DFT results

r²SCAN run on Rh2TiGe (space group Fm-3m) finished: enthalpy of formation = -0.7 eV per atom
r²SCAN run on Hf3Rh2PdAl3 (space group P-62m) finished: enthalpy of formation = -0.9 eV per atom
HSE run on Ca4P2ClI (space group R-3m) finished: enthalpy of formation = -1.7 eV per atom
GGA-PBEsol run on Bi2Ge2O7 (space group C2/m) finished: enthalpy of formation = -1.6 eV per atom
RPA@PBEsol run on MoRu3Co2 (space group P-6m2) (remark: doubtful: it includes the strain energy of another functional's geometry) finished: enthalpy of formation = 0.2 eV per atom
r²SCAN+rVV10 run on NbMo2Te6 (space group C2/m) (remark: doubtful: it includes the strain energy of another functional's geometry) finished: enthalpy of formation = -0.3 eV per atom
GGA-PBEsol run on Ag4Zn2SiGeSe4Te4 (space group C2) finished: enthalpy of formation = -0.2 eV per atom
SCAN+rVV10 run on plutonia (PuO2) (space group I4_1/amd) (remark: doubtful: it includes the strain energy of another functional's geometry) finished: enthalpy of formation = -3.4 eV per atom; vs experiment: PuO2 (Fm-3m): formation enthalpy = -1058.4 kJ/mol (298 K)
r²SCAN run on CoNi4Au3 (space group Cmmm) finished: enthalpy of formation = 0.1 eV per atom
HSE run on WTi3S7Te (space group Pm) (remark: doubtful: it includes the strain energy of another functional's geometry) finished: enthalpy of formation = -1.1 eV per atom
RPA@r²SCAN run on alpha-silver aluminium oxide finished: enthalpy of formation = -2.2 eV per atom
LDA run on Sn3S2Se4 (space group P-3m1), 33% unlike-species pairs, P-3m1 ordering (remark: doubtful: it includes the strain energy of another functional's geometry) finished: enthalpy of formation = -0.4 eV per atom
GGA-PBEsol run on Mo4Rh3Ni3 (space group P3m1) finished: enthalpy of formation = 0.1 eV per atom
MACE-MPA-0 (machine-learned potential) run on CoNi3Pd2 (space group P3m1) finished: enthalpy of formation = 0.1 eV per atom
HSE run on K2In2S3Te (space group C2) finished: enthalpy of formation = -1.0 eV per atom
PET-OMat-S (machine-learned potential) run on In2Ga3N4Sb (space group R3m) finished: enthalpy of formation = 0.0 eV per atom
SevenNet-l3i5 (machine-learned potential) run on ordered Si0.75Ge0.25O2 (space group I-42m) (remark: doubtful: it includes the strain energy of another functional's geometry) finished: enthalpy of formation = -2.2 eV per atom
PBEsol+D3 run on Cu2CdSiS2Se2 (space group C2) finished: enthalpy of formation = -0.5 eV per atom
PET-OMat-S (machine-learned potential) run on TaV2CrN4 (space group R3m) finished: enthalpy of formation = -0.9 eV per atom
LDA run on wurtzite magnesium monosulfide (space group P6_3mc) finished: enthalpy of formation = -1.6 eV per atom; vs experiment: MgS (Fm-3m): formation enthalpy = -347 kJ/mol, or -1.8 eV/atom (298 K)
LDA run on CH4N2Te (space group P2_1/c) (remark: doubtful: it includes the strain energy of another functional's geometry) finished: enthalpy of formation = -0.2 eV per atom
HSE run on CaMg3La2Ir4 (space group C222) (remark: doubtful: it includes the strain energy of another functional's geometry) finished: enthalpy of formation = -0.4 eV per atom
HSE run on Zr2HgSn (space group P4/mmm) (remark: doubtful: it includes the strain energy of another functional's geometry) finished: enthalpy of formation = -0.4 eV per atom
r²SCAN run on La3Mg5ScGa6 (space group F222) (remark: doubtful: it includes the strain energy of another functional's geometry) finished: enthalpy of formation = -0.5 eV per atom
LDA run on In3Ga2P2As3 (space group Cm) (remark: doubtful: it includes the strain energy of another functional's geometry) finished: enthalpy of formation = -0.2 eV per atom
LDA run on AgAlGeSe4 (space group I-4) finished: enthalpy of formation = -0.4 eV per atom
PET-OMAD-S (machine-learned potential) run on Pb4SnS5 (space group R-3m) finished: enthalpy of formation = -0.5 eV per atom
TM run on NbAl5 (space group R32) finished: enthalpy of formation = -0.2 eV per atom
LDA run on W6InSn (space group Pm-3) (remark: doubtful: it includes the strain energy of another functional's geometry) finished: enthalpy of formation = 0.4 eV per atom
r²SCAN run on Pd2Li13 (space group P-1) finished: enthalpy of formation = -0.1 eV per atom
SevenNet-0 (machine-learned potential) run on Hf3CoNi2Si3 (space group P3m1) finished: enthalpy of formation = -0.6 eV per atom
PET-OMAD-S (machine-learned potential) run on GeAs2S2Te2 (space group Imm2) finished: enthalpy of formation = 0.0 eV per atom